## Ag diffusion along the Σ5 (310)[001] symmetric tilt grain boundary in fcc Cu
RPBE results
remark: the same calculation in r2SCAN missed its lab check
energy barrier for migration along [001] of the pair formed by Ag on a Cu site and a Cu vacancy: 0.99 eV
energy barrier for migration along [1-30] of the pair formed by Ag on a Cu site and a Cu vacancy: 1.09 eV